First-principles data

La1 Pd1 Sb1 (space group F4̄3m, no. 216)
functional: r²SCAN
cell volume per atom: 26.5 Å^3/atom

MgPtZn (space group Amm2)
functional: HSE06
electronic density of states near the Fermi level (within about 0.2 eV): 0.219 states/eV per atom